Computed values

optPBE-vdW predicts that rhombohedral Pb₂SSe [R3m] has a ΔEf of -0.59 eV atom⁻¹.

GAM predicts that triclinic C₃S₈ [P1̄] (remark: doubtful: it includes the strain energy of another functional's geometry) has a ΔEf of 0.14 eV atom⁻¹.

WC gives cubic TaCoSi [F4̄3m] a ΔEf of -0.69 eV atom⁻¹.

SCAN predicts that ε-Ag₃Sn [Pmmn] (remark: doubtful: it includes the strain energy of another functional's geometry) has a ΔEf of 0.01 eV atom⁻¹. Experimentally, it has a formation enthalpy of -16.7 kJ/mol (ε, 298 K, nominal composition Ag0.744Sn0.256, tin solution calorimetry).

optB88-vdW gives rhombohedral TiMo₂Ni [R3̄m] (remark: doubtful: it includes the strain energy of another functional's geometry) a ΔEf of 0.20 eV atom⁻¹.

r2SCAN gives tetragonal Cu₂Sn₃ZnO₆ [P4mm] (remark: doubtful: it includes the strain energy of another functional's geometry) a ΔEf of -1.05 eV atom⁻¹.

HSE06 predicts that monoclinic Sc₂GeS₄ [C2/m] has a ΔEf of -1.52 eV atom⁻¹.

MACE-MPA-0 (machine-learned potential) predicts that monoclinic Co₄Ni₃Ag [P2/m] has a ΔEf of 0.18 eV atom⁻¹.

MACE-MPA-0 (machine-learned potential) gives orthorhombic SiSeS [Pbcm] (ordered, space group Pbcm, 67% unlike pairs) (remark: doubtful: it includes the strain energy of another functional's geometry) a ΔEf of -0.56 eV atom⁻¹.

HSE06 predicts that rhombohedral Sc₃Ga₃WO₁₂ [R3] has a ΔEf of -2.67 eV atom⁻¹.

WC gives monoclinic Pb₃ZrTi₂O₉ [Pm] (remark: doubtful: it includes the strain energy of another functional's geometry) a ΔEf of -2.42 eV atom⁻¹.

PBEsol predicts that cubic NbWCo₄ [F4̄3m] has a ΔEf of -0.10 eV atom⁻¹.